[rVV10] HfPt2Se3Te3 [P3m1]: DOS near E_F (about ±0.2 eV) = 0.286 states/eV per atom, arithmetic mean of the Voigt and Reuss shear moduli = 25.66 GPa, E_Hill = 64.38 GPa, elastic stiffness c11 = 117.7 GPa, elastic stiffness c12 = 34.19 GPa, elastic stiffness c13 = 25.78 GPa
[HSE06] W3NbC4 [P-6m2]: DOS near E_F (about ±0.2 eV) = 0.240 states/eV per atom
[r2SCAN] YTaAs [I4/mmm], (001) in-plane biaxial strain of +2.25%: DOS near E_F (about ±0.2 eV) = 0.586 states/eV per atom, elastic strain energy = 16.77 meV per atom, average in-plane stress (σ_xx + σ_yy)/2 (tensile > 0) = 5.510 GPa
[r²SCAN+SOC] MgZrAuPd [F-43m]: DOS near E_F (about ±0.2 eV) = 0.626 states/eV per atom, Fermi velocity averaged over the Fermi surface = 4.973 10⁵ m/s